bare Ru(0001) as against amorphous SiO2 with 4.1 × 10¹⁴ OH/cm², initial uptake of tricarbonyl(1,3-cyclohexadiene)ruthenium after the inhibitor 3-hexyne (100 Pa; a layer with a one-molecule gap in each cell wherever it stays), precursor partial pressure 10 Pa by transition-state theory on optB88-vdW//r²SCAN+rVV10 (no better than guessing on published processes) (remark: r2SCAN+rVV10 missed its lab check on sticking probabilities; first steps on ideal surfaces, not a film's selectivity; one patch of a glass that a learned potential made; the limits are for a further step that takes 1 s or no time; the slab has a lower form; this approach missed its lab check on selectivity; uptake on Ru(0001) is rough; uptake on SiO2 may be too low) → lower limit of log10 of the uptake rate on Ru(0001) over that on SiO2 (150 °C) -5.9, lower limit of log10 of the uptake rate on Ru(0001) over that on SiO2 (250 °C) -5.1, lower limit of log10 of the uptake rate on Ru(0001) over that on SiO2 (350 °C) -4.6, upper limit of log10 of the uptake rate on Ru(0001) over that on SiO2 (150 °C) 2.6, upper limit of log10 of the uptake rate on Ru(0001) over that on SiO2 (250 °C) 3.4, upper limit of log10 of the uptake rate on Ru(0001) over that on SiO2 (350 °C) 2.3